Calculated properties

* a-InGaZnO4 (low density, 5.53 g/cc), In atom (neighbours O at 2.10, 2.11, 2.11, 2.15 and 2.23 Å; nearest metal Zn at 3.03 Å; 5.03 Å from the defect) at an O vacancy (charge +1; the missing O was bonded to 3 In and 1 Ga; nearest metals In at 1.8 Å, Ga at 2.0 Å, In at 2.5 Å, In at 2.6 Å and Zn at 3.2 Å): HSE06 on r2SCAN geometries (remark: not checked against measurements; a learned potential made the glass; this method's Ga and In couplings were 30 to 70% too small in two measured radicals; the isotropic part lacks core polarization; this form is never the stable one in HSE06) ¹¹⁵In isotropic hyperfine coupling constant 136 MHz, A_min(¹¹⁵In) (hyperfine principal value of smallest magnitude) 133 MHz, intermediate-magnitude principal value of the ¹¹⁵In hyperfine tensor 133 MHz, ¹¹⁵In hyperfine coupling tensor principal component (largest in magnitude) 143 MHz
* amorphous indium gallium zinc oxide with an atomic ratio of In:Ga:Zn = 2:3:1, In atom (neighbours O at 2.10, 2.12, 2.13, 2.25 and 2.27 Å; nearest metal Ga at 3.09 Å; 4.74 Å from the defect) at an O vacancy (charge +1; the missing O was bonded to 1 In, 1 Ga and 1 Zn; nearest metals In at 1.9 Å, Zn at 2.3 Å, Ga at 2.6 Å, In at 3.0 Å and In at 3.2 Å): DFT (r2SCAN) (remark: not checked against measurements; a learned potential made the glass; this method's Ga and In couplings were 30 to 70% too small in two measured radicals; the isotropic part lacks core polarization; this form is never the stable one in HSE06) ¹¹⁵In isotropic hyperfine coupling constant 83.5 MHz, A_min(¹¹⁵In) (hyperfine principal value of smallest magnitude) 82.2 MHz, intermediate-magnitude principal value of the ¹¹⁵In hyperfine tensor 82.3 MHz, ¹¹⁵In hyperfine coupling tensor principal component (largest in magnitude) 86.1 MHz
* amorphous indium gallium zinc oxide with an atomic ratio of In:Ga:Zn = 2:1:1, In atom (neighbours O at 2.08, 2.10, 2.12 and 2.14 Å; nearest metal Ga at 2.99 Å; 1.84 Å from the defect) at an O vacancy holding one H (charge 0; as H on metal; the missing O was bonded to 3 In and 1 Zn; nearest metals Ga at 1.7 Å, In at 1.8 Å, In at 2.3 Å, Zn at 2.9 Å and In at 3.6 Å): LAK on r2SCAN geometries (remark: not checked against measurements; a learned potential made the glass; the isotropic part lacks core polarization; this form is never the stable one in HSE06) ¹¹⁵In isotropic hyperfine coupling constant 451 MHz, A_min(¹¹⁵In) (hyperfine principal value of smallest magnitude) 423 MHz, intermediate-magnitude principal value of the ¹¹⁵In hyperfine tensor 426 MHz, ¹¹⁵In hyperfine coupling tensor principal component (largest in magnitude) 504 MHz
* amorphous indium gallium zinc oxide with an atomic ratio of In:Ga:Zn = 1:3:2, In atom (neighbours O at 2.10, 2.10, 2.10, 2.15 and 2.27 Å; nearest metal Ga at 2.98 Å; 4.73 Å from the defect) at an O vacancy (charge +1; the missing O was bonded to 1 In and 2 Ga; nearest metals In at 2.1 Å, Ga at 2.1 Å, Ga at 2.8 Å, Ga at 3.2 Å and Ga at 3.3 Å): LAK on r2SCAN geometries (remark: not checked against measurements; a learned potential made the glass; it may ionize in a larger cell; the isotropic part lacks core polarization; this form is never the stable one in HSE06) ¹¹⁵In isotropic hyperfine coupling constant 254 MHz, A_min(¹¹⁵In) (hyperfine principal value of smallest magnitude) 250 MHz, intermediate-magnitude principal value of the ¹¹⁵In hyperfine tensor 251 MHz, ¹¹⁵In hyperfine coupling tensor principal component (largest in magnitude) 262 MHz
* amorphous indium gallium zinc oxide with an atomic ratio of In:Ga:Zn = 1:3:6, In atom (neighbours O at 2.06, 2.14, 2.16, 2.18 and 2.25 Å; nearest metal Zn at 3.04 Å; 5.19 Å from the defect) at an O vacancy holding one H (charge 0; as H on metal; the missing O was bonded to 1 Ga and 3 Zn; nearest metals Zn at 1.6 Å, Zn at 1.7 Å, Zn at 1.8 Å, Zn at 3.5 Å and Zn at 3.5 Å): DFT (r2SCAN) (remark: not checked against measurements; a learned potential made the glass; this method's Ga and In couplings were 30 to 70% too small in two measured radicals; the isotropic part lacks core polarization; this form is never the stable one in HSE06) ¹¹⁵In isotropic hyperfine coupling constant 50.7 MHz, A_min(¹¹⁵In) (hyperfine principal value of smallest magnitude) 48.6 MHz, intermediate-magnitude principal value of the ¹¹⁵In hyperfine tensor 49.3 MHz, ¹¹⁵In hyperfine coupling tensor principal component (largest in magnitude) 54.4 MHz
* amorphous In-Zn-O with In:Zn = 1:2, In atom (neighbours O at 2.05, 2.05, 2.08 and 2.10 Å; nearest metal Zn at 3.06 Å; 2.52 Å from the defect) at an O vacancy (charge +1; the missing O was bonded to 4 In; nearest metals In at 1.9 Å, In at 2.0 Å, In at 2.5 Å, Zn at 2.9 Å and In at 3.0 Å): HSE06 on r2SCAN geometries (remark: not checked against measurements; a learned potential made the glass; it may ionize in a larger cell; this method's Ga and In couplings were 30 to 70% too small in two measured radicals; the isotropic part lacks core polarization; this form is never the stable one in HSE06) ¹¹⁵In isotropic hyperfine coupling constant 43.0 MHz, A_min(¹¹⁵In) (hyperfine principal value of smallest magnitude) 40.0 MHz, intermediate-magnitude principal value of the ¹¹⁵In hyperfine tensor 40.8 MHz, ¹¹⁵In hyperfine coupling tensor principal component (largest in magnitude) 48.2 MHz
* amorphous In-Zn-O with In:Zn = 1:1, In atom (neighbours O at 2.06, 2.09, 2.11, 2.11 and 2.29 Å; nearest metal Zn at 3.10 Å; 2.42 Å from the defect) at an O vacancy (charge +1; the missing O was bonded to 3 In; nearest metals In at 2.2 Å, In at 2.2 Å, In at 2.4 Å, Zn at 3.2 Å and Zn at 3.4 Å): HSE06 on r2SCAN geometries (remark: not checked against measurements; a learned potential made the glass; it may ionize in a larger cell; this method's Ga and In couplings were 30 to 70% too small in two measured radicals; the isotropic part lacks core polarization; this form is never the stable one in HSE06) ¹¹⁵In isotropic hyperfine coupling constant 154 MHz, A_min(¹¹⁵In) (hyperfine principal value of smallest magnitude) 148 MHz, intermediate-magnitude principal value of the ¹¹⁵In hyperfine tensor 148 MHz, ¹¹⁵In hyperfine coupling tensor principal component (largest in magnitude) 167 MHz
* amorphous indium gallium zinc oxide with an atomic ratio of In:Ga:Zn = 1:1:2, In atom (neighbours O at 2.10, 2.11, 2.13, 2.16 and 2.18 Å; nearest metal Zn at 3.04 Å; 4.44 Å from the defect) at an O vacancy (charge +1; the missing O was bonded to 2 In and 2 Zn; nearest metals Zn at 1.8 Å, In at 2.2 Å, In at 2.5 Å, Zn at 2.6 Å and Ga at 3.3 Å): HSE06 on r2SCAN geometries (remark: not checked against measurements; a learned potential made the glass; this method's Ga and In couplings were 30 to 70% too small in two measured radicals; the isotropic part lacks core polarization; this form is never the stable one in HSE06) ¹¹⁵In isotropic hyperfine coupling constant 69.4 MHz, A_min(¹¹⁵In) (hyperfine principal value of smallest magnitude) 68.1 MHz, intermediate-magnitude principal value of the ¹¹⁵In hyperfine tensor 68.4 MHz, ¹¹⁵In hyperfine coupling tensor principal component (largest in magnitude) 71.6 MHz
* amorphous indium gallium zinc oxide with an atomic ratio of In:Ga:Zn = 4:2:3, In atom (neighbours O at 2.12, 2.12, 2.15, 2.17 and 2.24 Å; nearest metal In at 2.98 Å; 2.57 Å from the defect) at an O vacancy (charge +1; the missing O was bonded to 3 In and 1 Zn; nearest metals Zn at 2.0 Å, In at 2.1 Å, In at 2.6 Å, In at 3.1 Å and Zn at 3.6 Å): HSE06 on r2SCAN geometries (remark: not checked against measurements; a learned potential made the glass; it may ionize in a larger cell; this method's Ga and In couplings were 30 to 70% too small in two measured radicals; the isotropic part lacks core polarization; this form is never the stable one in HSE06) ¹¹⁵In isotropic hyperfine coupling constant 297 MHz, A_min(¹¹⁵In) (hyperfine principal value of smallest magnitude) 290 MHz, intermediate-magnitude principal value of the ¹¹⁵In hyperfine tensor 291 MHz, ¹¹⁵In hyperfine coupling tensor principal component (largest in magnitude) 311 MHz
* amorphous indium gallium zinc oxide with an atomic ratio of In:Ga:Zn = 1:1:4, In atom (neighbours O at 2.16, 2.16, 2.20, 2.22, 2.23 and 2.31 Å; nearest metal Zn at 3.05 Å; 5.56 Å from the defect) at an O vacancy (charge +1; the missing O was bonded to 4 Zn; nearest metals Zn at 2.0 Å, Zn at 2.1 Å, Zn at 2.2 Å, Zn at 3.2 Å and Zn at 3.3 Å): LAK on r2SCAN geometries (remark: not checked against measurements; a learned potential made the glass; the isotropic part lacks core polarization; this form is never the stable one in HSE06) ¹¹⁵In isotropic hyperfine coupling constant 72.5 MHz, A_min(¹¹⁵In) (hyperfine principal value of smallest magnitude) 70.4 MHz, intermediate-magnitude principal value of the ¹¹⁵In hyperfine tensor 70.6 MHz, ¹¹⁵In hyperfine coupling tensor principal component (largest in magnitude) 76.6 MHz
* amorphous indium gallium zinc oxide with an atomic ratio of In:Ga:Zn = 3:1:1, In atom (neighbours O at 2.11, 2.12, 2.15 and 2.16 Å; nearest metal Zn at 3.28 Å; 2.1 Å from the defect) with the most spin in its sphere at an O vacancy holding one H (charge 0; as H on metal; the missing O was bonded to 3 In; nearest metals In at 2.0 Å, In at 2.1 Å, In at 2.1 Å, Ga at 3.5 Å and In at 3.8 Å): DFT (r2SCAN) (remark: not checked against measurements; a learned potential made the glass; it may ionize in a larger cell; this method's Ga and In couplings were 30 to 70% too small in two measured radicals; the isotropic part lacks core polarization; this form is never the stable one in HSE06) ¹¹⁵In isotropic hyperfine coupling constant 4511 MHz, A_min(¹¹⁵In) (hyperfine principal value of smallest magnitude) 4441 MHz, intermediate-magnitude principal value of the ¹¹⁵In hyperfine tensor 4445 MHz, ¹¹⁵In hyperfine coupling tensor principal component (largest in magnitude) 4648 MHz
* amorphous In-Zn-O with In:Zn = 1:3, In atom (neighbours O at 2.08, 2.08, 2.09 and 2.09 Å; nearest metal Zn at 3.08 Å; 4.33 Å from the defect) at an O vacancy (charge +1; the missing O was bonded to 1 In and 3 Zn; nearest metals In at 1.9 Å, Zn at 2.0 Å, Zn at 2.1 Å, Zn at 2.3 Å and Zn at 3.4 Å): LAK on r2SCAN geometries (remark: not checked against measurements; a learned potential made the glass; it may ionize in a larger cell; the isotropic part lacks core polarization; this form is never the stable one in HSE06) ¹¹⁵In isotropic hyperfine coupling constant 102 MHz, A_min(¹¹⁵In) (hyperfine principal value of smallest magnitude) 100 MHz, intermediate-magnitude principal value of the ¹¹⁵In hyperfine tensor 101 MHz, ¹¹⁵In hyperfine coupling tensor principal component (largest in magnitude) 104 MHz
* amorphous In-Ga oxide (In:Ga = 1:5), In atom (neighbours O at 2.06, 2.08, 2.11 and 2.39 Å; nearest metal Ga at 2.97 Å; 5.2 Å from the defect) at an O vacancy holding one H (charge 0; as H on metal; the missing O was bonded to 3 Ga; nearest metals Ga at 1.8 Å, Ga at 1.8 Å, Ga at 2.4 Å, Ga at 3.4 Å and Ga at 3.5 Å): HSE06 on r2SCAN geometries (remark: not checked against measurements; a learned potential made the glass; this method's Ga and In couplings were 30 to 70% too small in two measured radicals; the isotropic part lacks core polarization; this form is never the stable one in HSE06) ¹¹⁵In isotropic hyperfine coupling constant 1829 MHz, A_min(¹¹⁵In) (hyperfine principal value of smallest magnitude) 1758 MHz, intermediate-magnitude principal value of the ¹¹⁵In hyperfine tensor 1768 MHz, ¹¹⁵In hyperfine coupling tensor principal component (largest in magnitude) 1962 MHz
* amorphous In-Zn-O with In:Zn = 2:1, In atom (neighbours O at 2.17, 2.17, 2.21, 2.21, 2.32 and 2.33 Å; H at 2.30 Å; nearest metal Zn at 3.21 Å; 2.3 Å from the defect) at interstitial H (charge 0; as H on metal; nearest metals Zn at 1.7 Å, In at 2.3 Å, Zn at 2.4 Å, Zn at 2.6 Å and In at 3.2 Å): HSE06 on r2SCAN geometries (remark: a learned potential made the glass; the structure isn't a minimum in HSE06; this method's Ga and In couplings were 30 to 70% too small in two measured radicals; the isotropic part lacks core polarization; this form is never the stable one in HSE06) ¹¹⁵In isotropic hyperfine coupling constant -126 MHz, A_min(¹¹⁵In) (hyperfine principal value of smallest magnitude) -116 MHz, intermediate-magnitude principal value of the ¹¹⁵In hyperfine tensor -130 MHz, ¹¹⁵In hyperfine coupling tensor principal component (largest in magnitude) -131 MHz
* amorphous indium gallium zinc oxide with an atomic ratio of In:Ga:Zn = 3:1:2, In atom (neighbours O at 2.08, 2.09, 2.12, 2.19 and 2.33 Å; nearest metal Ga at 3.15 Å; 2.22 Å from the defect) at an O vacancy (charge +1; the missing O was bonded to 4 In; nearest metals In at 1.9 Å, In at 2.2 Å, In at 2.3 Å, In at 2.4 Å and Ga at 3.4 Å): DFT (r2SCAN) (remark: not checked against measurements; a learned potential made the glass; it may ionize in a larger cell; this method's Ga and In couplings were 30 to 70% too small in two measured radicals; the isotropic part lacks core polarization) ¹¹⁵In isotropic hyperfine coupling constant 108 MHz, A_min(¹¹⁵In) (hyperfine principal value of smallest magnitude) 102 MHz, intermediate-magnitude principal value of the ¹¹⁵In hyperfine tensor 105 MHz, ¹¹⁵In hyperfine coupling tensor principal component (largest in magnitude) 116 MHz
* amorphous In-Ga-O with In:Ga = 3:1, In atom (neighbours O at 2.06, 2.08, 2.08 and 2.17 Å; nearest metal Ga at 3.15 Å; 2.14 Å from the defect) with the most spin in its sphere at an O vacancy (charge +1; the missing O was bonded to 3 In; nearest metals In at 2.1 Å, In at 2.3 Å, In at 2.4 Å, In at 2.8 Å and Ga at 3.7 Å): DFT (r2SCAN) (remark: not checked against measurements; a learned potential made the glass; it may ionize in a larger cell; this method's Ga and In couplings were 30 to 70% too small in two measured radicals; the isotropic part lacks core polarization; this form is never the stable one in HSE06) ¹¹⁵In isotropic hyperfine coupling constant 1236 MHz, A_min(¹¹⁵In) (hyperfine principal value of smallest magnitude) 1195 MHz, intermediate-magnitude principal value of the ¹¹⁵In hyperfine tensor 1198 MHz, ¹¹⁵In hyperfine coupling tensor principal component (largest in magnitude) 1314 MHz
* amorphous indium gallium zinc oxide with an atomic ratio of In:Ga:Zn = 4:1:1, In atom (neighbours O at 2.08, 2.12, 2.22, 2.27 and 2.32 Å; nearest metal In at 2.83 Å; 1.8 Å from the defect) with the most spin in its sphere at an O vacancy (charge +1; the missing O was bonded to 3 In; nearest metals In at 1.8 Å, In at 2.3 Å, In at 2.7 Å, In at 3.8 Å and In at 3.9 Å): HSE06 on r2SCAN geometries (remark: not checked against measurements; a learned potential made the glass; it may ionize in a larger cell; this method's Ga and In couplings were 30 to 70% too small in two measured radicals; the isotropic part lacks core polarization; this form is never the stable one in HSE06) ¹¹⁵In isotropic hyperfine coupling constant 1835 MHz, A_min(¹¹⁵In) (hyperfine principal value of smallest magnitude) 1784 MHz, intermediate-magnitude principal value of the ¹¹⁵In hyperfine tensor 1785 MHz, ¹¹⁵In hyperfine coupling tensor principal component (largest in magnitude) 1937 MHz
* amorphous In-Ga-Zn oxide (In:Ga:Zn = 1:4:1), In atom (neighbours O at 2.03, 2.09, 2.10, 2.19 and 2.29 Å; nearest metal Zn at 3.12 Å; 4.39 Å from the defect) at an O vacancy (charge +1; the missing O was bonded to 3 Ga; nearest metals Ga at 1.8 Å, Ga at 2.4 Å, Ga at 2.8 Å, Ga at 2.9 Å and Ga at 3.1 Å): DFT (r2SCAN) (remark: not checked against measurements; a learned potential made the glass; this method's Ga and In couplings were 30 to 70% too small in two measured radicals; the isotropic part lacks core polarization; this form is never the stable one in HSE06) ¹¹⁵In isotropic hyperfine coupling constant 66.0 MHz, A_min(¹¹⁵In) (hyperfine principal value of smallest magnitude) 62.8 MHz, intermediate-magnitude principal value of the ¹¹⁵In hyperfine tensor 63.5 MHz, ¹¹⁵In hyperfine coupling tensor principal component (largest in magnitude) 71.6 MHz
* amorphous In-Zn-O with In:Zn = 1:5, In atom (neighbours O at 2.13, 2.15, 2.17, 2.23, 2.32 and 2.36 Å; nearest metal Zn at 3.15 Å; 5.19 Å from the defect) at an O vacancy holding one H (charge 0; as H on metal; the missing O was bonded to 1 In and 2 Zn; nearest metals In at 1.7 Å, Zn at 2.2 Å, Zn at 2.5 Å, Zn at 2.6 Å and Zn at 3.1 Å): HSE06 on r2SCAN geometries (remark: not checked against measurements; a learned potential made the glass; this method's Ga and In couplings were 30 to 70% too small in two measured radicals; the isotropic part lacks core polarization; this form is never the stable one in HSE06) ¹¹⁵In isotropic hyperfine coupling constant -12.1 MHz, A_min(¹¹⁵In) (hyperfine principal value of smallest magnitude) -10.4 MHz, intermediate-magnitude principal value of the ¹¹⁵In hyperfine tensor -13.0 MHz, ¹¹⁵In hyperfine coupling tensor principal component (largest in magnitude) -13.0 MHz
* amorphous In-Ga-O with In:Ga = 1:1, In atom (neighbours O at 2.03, 2.05, 2.13 and 2.17 Å; nearest metal Ga at 3.29 Å; 4.56 Å from the defect) at an O vacancy holding two H (charge +1; as H2; the missing O was bonded to 3 Ga; nearest metals Ga at 1.8 Å, Ga at 2.2 Å, Ga at 2.3 Å, Ga at 3.3 Å and In at 3.4 Å): LAK on r2SCAN geometries (remark: not checked against measurements; a learned potential made the glass; it may ionize in a larger cell; the isotropic part lacks core polarization; this form is never the stable one in HSE06) ¹¹⁵In isotropic hyperfine coupling constant 54.2 MHz, A_min(¹¹⁵In) (hyperfine principal value of smallest magnitude) 53.4 MHz, intermediate-magnitude principal value of the ¹¹⁵In hyperfine tensor 53.6 MHz, ¹¹⁵In hyperfine coupling tensor principal component (largest in magnitude) 55.6 MHz
* amorphous indium gallium zinc oxide with an atomic ratio of In:Ga:Zn = 5:1:3, In atom (neighbours O at 2.09, 2.12, 2.14, 2.17 and 2.29 Å; nearest metal In at 3.03 Å; 2.27 Å from the defect) at an O vacancy (charge +1; the missing O was bonded to 4 In; nearest metals In at 2.0 Å, In at 2.0 Å, In at 2.3 Å, In at 3.6 Å and In at 3.7 Å): LAK on r2SCAN geometries (remark: not checked against measurements; a learned potential made the glass; it may ionize in a larger cell; the isotropic part lacks core polarization; this form is never the stable one in HSE06) ¹¹⁵In isotropic hyperfine coupling constant 289 MHz, A_min(¹¹⁵In) (hyperfine principal value of smallest magnitude) 262 MHz, intermediate-magnitude principal value of the ¹¹⁵In hyperfine tensor 266 MHz, ¹¹⁵In hyperfine coupling tensor principal component (largest in magnitude) 340 MHz
* amorphous In-Ga-O with In:Ga = 1:2, In atom (neighbours O at 2.05, 2.13, 2.14, 2.21, 2.34 and 2.41 Å; nearest metal In at 3.09 Å; 5.46 Å from the defect) at an O vacancy (charge +1; the missing O was bonded to 2 In and 1 Ga; nearest metals Ga at 1.9 Å, In at 2.1 Å, In at 2.7 Å, Ga at 3.5 Å and Ga at 3.5 Å): DFT (r2SCAN) (remark: not checked against measurements; a learned potential made the glass; this method's Ga and In couplings were 30 to 70% too small in two measured radicals; the isotropic part lacks core polarization; this form is never the stable one in HSE06) ¹¹⁵In isotropic hyperfine coupling constant 26.1 MHz, A_min(¹¹⁵In) (hyperfine principal value of smallest magnitude) 24.5 MHz, intermediate-magnitude principal value of the ¹¹⁵In hyperfine tensor 24.9 MHz, ¹¹⁵In hyperfine coupling tensor principal component (largest in magnitude) 28.9 MHz
* amorphous indium gallium zinc oxide with an atomic ratio of In:Ga:Zn = 2:1:2, In atom (neighbours O at 2.16, 2.20, 2.21 and 2.21 Å; nearest metal Zn at 3.07 Å; 1.97 Å from the defect) with the most spin in its sphere at an O vacancy (charge +1; the missing O was bonded to 3 In and 1 Zn; nearest metals In at 2.0 Å, Zn at 2.1 Å, In at 2.2 Å, In at 2.6 Å and Zn at 3.6 Å): HSE06 on r2SCAN geometries (remark: not checked against measurements; a learned potential made the glass; this method's Ga and In couplings were 30 to 70% too small in two measured radicals; the isotropic part lacks core polarization; this form is never the stable one in HSE06) ¹¹⁵In isotropic hyperfine coupling constant 3755 MHz, A_min(¹¹⁵In) (hyperfine principal value of smallest magnitude) 3661 MHz, intermediate-magnitude principal value of the ¹¹⁵In hyperfine tensor 3663 MHz, ¹¹⁵In hyperfine coupling tensor principal component (largest in magnitude) 3942 MHz
* amorphous indium gallium zinc oxide with an atomic ratio of In:Ga:Zn = 3:2:1, In atom (neighbours O at 2.13, 2.17, 2.23, 2.25, 2.27 and 2.29 Å; nearest metal Ga at 3.16 Å; 5.07 Å from the defect) at an O vacancy (charge +1; the missing O was bonded to 1 In, 2 Ga and 1 Zn; nearest metals In at 2.0 Å, Ga at 2.0 Å, Zn at 2.5 Å, Ga at 2.5 Å and Ga at 3.5 Å): DFT (r2SCAN) (remark: not checked against measurements; a learned potential made the glass; this method's Ga and In couplings were 30 to 70% too small in two measured radicals; the isotropic part lacks core polarization; this form is never the stable one in HSE06) ¹¹⁵In isotropic hyperfine coupling constant 32.2 MHz, A_min(¹¹⁵In) (hyperfine principal value of smallest magnitude) 31.0 MHz, intermediate-magnitude principal value of the ¹¹⁵In hyperfine tensor 31.4 MHz, ¹¹⁵In hyperfine coupling tensor principal component (largest in magnitude) 34.2 MHz